First-principles data

Within DFT (PBEsol), a (001) slab of Ca1 In1 Mg1 (space group Pnma, #62) (t_film = 13.1 Å) is found to have a density of states within about 0.2 eV of the Fermi energy of 0.734 states/eV per atom.
Cd1 Mg1 Se3 Te1 Zn2 (space group Pm, #6) was studied in PET-OMat-S+D3(BJ) (machine-learned potential), where its atomic volume equals 26 A^3/atom.
Li1 Mg3 Rh4 Zn4 (space group Cm, #8) was studied in PET-MAD-S 1.6 (machine-learned potential), where its Hill-averaged shear modulus GH equals 50.76 GPa, its Hill-averaged Young's modulus equals 132.0 GPa, its highest phonon frequency at q = 0 for the cell used in the calculation equals 408.3 cm^-1, its alloy formation enthalpy from the Amm2 parent compounds MgRhZn and LiRhZn equals 16.06 meV/atom, its νH equals 0.300 and its polycrystalline longitudinal sound velocity equals 4.925 km/s.
A (10-10) slab of Pd1 Rh1 (space group P-3m1, #164) (t_film = 9.4 Å) was studied in r2SCAN+SOC, where its calculated band gap equals 0.0 eV.
Within r2SCAN meta-GGA, a (101) slab of In2 Pd1 Sn4 Sr2 (space group I4/mmm, #139) (t_film = 22.7 Å) is found to have a ⟨dNN⟩ of 2.904 Å, a distance between the top and bottom atomic planes of the slab of 20.73 Å and a separation of the closest pair of atoms of 2.656 Å.
Mo incorporated on the Si sublattice (MoSi) in wurtzite-derived ZnSiN2 (1-in-8 replacement) was studied in r2SCAN meta-GGA, where its calculated HOMO-LUMO gap equals 1.262 eV.
Within HSE06 hybrid DFT, Ta5 W3 (space group Im-3m, #229) is found to have an atomic volume of 17 A^3/atom.
Within OFR2, Ni7 Ta1 (space group P-6m2, #187) is found to have a density of states within about 0.4 eV of the Fermi energy of 1.452 states/eV per atom.